DFT results

Formula; Symmetry; Case; Theory; Remark; Isotropic ⁹¹Zr HFCC [MHz]
monoclinic ZrO2; P21/c; Cl on O's site next to Ta on Zr's site, charge +1, spin 1/2, on the O site with 3 Zr at a mean 2.09 Å, about C1 symmetry, nucleus: Zr with 7 O at 2.04 to 2.32 Å, 4.0 Å from the atom with the most spin; r²SCAN on HSE06 geometries; "hardly checked against measurements for such a metal; the isotropic part is numerically unsure by about 3 MHz; the isotropic part lacks core polarization; in a test radical the isotropic part was over 25% off the all-electron value"; 4.99
hafnium zirconate; Pc; pair made of a Ga dopant on a Hf site and a Sc dopant on a Hf site, polar orthorhombic phase, Hf and Zr in alternate (001) planes, charge -1, spin 1/2, about C1 symmetry, nucleus: Zr with 7 O at 2.02 to 2.34 Å, 2.34 Å from the atom with the most spin; DD-PBE0 on HSE06 geometries; "this charge is never the stable one; the isotropic part is numerically unsure by about 3 MHz; the isotropic part lacks core polarization"; 5.57